DFT results

At the PBEsol level, a thin (112̄0)-oriented layer of lanthanum zinc nitride (La₃ZnN) (≈11-Å-thick layer, indices in the ordered crystal's lattice basis) shows a computed E_g of 0.00 eV.